First-principles data

When the reaction Si3H8(g) → Si2H5* + SiH3* (dissociative adsorption; Si2H5 goes to the Ge atom and SiH3 to the Si atom) at the two atoms of one dimer (bare Si and bare Ge) on otherwise hydrogen-terminated Si(001) 2x1 surface (2.36 nm² cell) is calculated with transition-state theory on rev-vdW-DF2//r2SCAN+rVV10 (remark: r2SCAN+rVV10 missed its lab check on barriers), the log10 of the reaction rate per free site in s⁻¹ from the gas at 1 Torr and 400 °C is 1.2, the log10 of the reaction rate per free site in s⁻¹ from the gas at 1 Torr and 600 °C is 1.1, the log10 of the reaction rate per free site in s⁻¹ from the gas at 1 Torr and 800 °C is 1.0, the log10 of the reaction rate per free site in s⁻¹ from the gas at 1 Torr and 1000 °C is 1.0, the common logarithm of the rate constant in s⁻¹ for the adsorbed reactant to cross the barrier at 400 °C is 9.5 and the common logarithm of the rate constant in s⁻¹ for the adsorbed reactant to cross the barrier at 600 °C is 10.2.
We ran transition-state theory on rev-vdW-DF2//r2SCAN+rVV10 on the reaction O-SiH3* + H2O2 → O-SiH2(OH)* + H2O (oxidant's insertion; following O-H* + SiH3(NiPr2) → O-SiH3* + HNiPr2; the grafted Si is bonded to one O of the surface) on hydroxylated α-cristobalite SiO2(101) with 4.9 single silanols per nm² (1.63 nm² cell) (remark: not checked against measurements) and found that its log10 of the reaction rate per free site in s⁻¹ from the gas at 1 Torr and 100 °C is 1.8, its log10 of the reaction rate per free site in s⁻¹ from the gas at 1 Torr and 200 °C is 1.5, its log10 of the reaction rate per free site in s⁻¹ from the gas at 1 Torr and 300 °C is 1.3, its log10 of the reaction rate per free site in s⁻¹ from the gas at 1 Torr and 400 °C is 1.2, its log10 of the rate coefficient in s⁻¹ for the barrier crossing out of an intermediate at 100 °C is -7.2 and its log10 of the rate coefficient in s⁻¹ for the barrier crossing out of an intermediate at 200 °C is -3.3.
When the reaction SiH2Cl2(g) → SiHCl2* + H* (dissociative adsorption) at the two atoms of one dimer (bare Si and bare Si) on otherwise hydrogen-terminated Si(001) 2x1 surface (2.36 nm² cell) is calculated with transition-state theory on RPBE//r2SCAN+rVV10 (remark: r2SCAN+rVV10 missed its lab check on barriers), the log10 of the reaction rate per free site in s⁻¹ from the gas at 1 Torr and 400 °C is -2.1, the log10 of the reaction rate per free site in s⁻¹ from the gas at 1 Torr and 600 °C is -1.2, the log10 of the reaction rate per free site in s⁻¹ from the gas at 1 Torr and 800 °C is -0.7 and the log10 of the reaction rate per free site in s⁻¹ from the gas at 1 Torr and 1000 °C is -0.3.